α-nickel molybdate in C2/m, #12, Co substituting for Mo (site 2 of 2), 1 in 4; r2SCAN+rVV10; net spin magnetic moment per cell: 11 μ_B; largest local spin magnetic moment μ$_{spin}$: 2.342 μ_B
ScInS$_3$ in Cc, #9, Cl substituting for S (next to 2 In and 1 Sc), 1 in 18; DD-r2SCANH (remark: doubtful); net spin magnetic moment per cell: 0.000 μ_B; largest local spin magnetic moment μ$_{spin}$: 0.068 μ_B
Na$_2$CaSnBr$_6$ in R3, #146, neutral H at an interstitial site, 30-atom cell; LAK; net spin magnetic moment per cell: 1 μ_B; largest local spin magnetic moment μ$_{spin}$: 0.292 μ_B
A15 Mo3Ge in Pm-3n, Fe substituting for Ge, 1 in 8; r2SCAN meta-GGA (remark: doubtful); net spin magnetic moment per cell: 3.338 μ_B
Mn$_2$CoAl in F-43m, #216, Au substituting for Al, 12.5% Au; r2SCAN meta-GGA (remark: doubtful: the run may have ended in a false, metastable or unconverged electronic or spin state); net spin magnetic moment per cell: 62 μ_B; largest local spin magnetic moment μ$_{spin}$: 3.611 μ_B
GeAsSe, Si substituting for As in a sheet, 1 in 12; HSE06 hybrid DFT (remark: doubtful: the k-mesh, or the interpolation on it, may be too coarse); net spin magnetic moment per cell: 1 μ_B; largest local spin magnetic moment μ$_{spin}$: 0.247 μ_B
Mn$_3$Al$_8$CdSi in P1, #1, close pair; DFT (PBEsol) (remark: doubtful: the moment doesn't fit the electron count, so bands are partly filled on this k-mesh); net spin magnetic moment per cell: 3.538 μ_B; largest local spin magnetic moment μ$_{spin}$: 1.281 μ_B
Ga$_4$Al$_3$As$_6$Sb in R3m, #160, Ge substituting for Ga (site 1 of 4), 1 in 12; r2SCAN+D3(BJ) (remark: doubtful); net spin magnetic moment per cell: 0.237 μ_B; largest local spin magnetic moment μ$_{spin}$: 0.035 μ_B
CsRbTe3 in Cc, As substituting for Te (5-fold site), 1 in 18; r2SCAN meta-GGA; net spin magnetic moment per cell: 1 μ_B; largest local spin magnetic moment μ$_{spin}$: 0.260 μ_B
β-TaNO in P21/c, Cr substituting for Ta, 1 in 8; r2SCAN+rVV10; net spin magnetic moment per cell: 1 μ_B; largest local spin magnetic moment μ$_{spin}$: 1.260 μ_B
trigonal Cs1 Fe1 Mo2 O8 in P-3, neutral Mo-site vacancy (VMo), supercell of 36 atoms; DFT (PBEsol) (remark: not the ground state); net spin magnetic moment per cell: 15 μ_B; largest local spin magnetic moment μ$_{spin}$: 3.808 μ_B
Cs2NiP2S6 in P21/c, neutral P-on-Ni antisite, 44-atom cell; r2SCAN+rVV10; net spin magnetic moment per cell: 5 μ_B; largest local spin magnetic moment μ$_{spin}$: 1.461 μ_B